Simulation summary

La6GeTe3S2 in C2/m, I substituting for Te (site 2 of 2), 1 in 9
functional: LDA
remark: doubtful: it includes the strain energy of another functional's geometry
substitution energy: 0.16 eV

trigonal VNiSi in No. 156, In(Si) center (next to 4 Ni), 1 in 12
functional: PET-OMat-S (machine-learned potential)
substitution energy: 1.52 eV

orthorhombic SrMgZnGe₂ in No. 22
functional: PET-OMAD-S (machine-learned potential)
volume per atom: 21.2 Å3/atom

triclinic Pb₈S₄Se₃Te in No. 2, neutral V(Pb) center (site 2 of 4), 32-atom cell
functional: optB86b-vdW
calculated largest energy gap near the Fermi level: 0.610 eV
calculated E_gap (HOMO-LUMO): 0.000 eV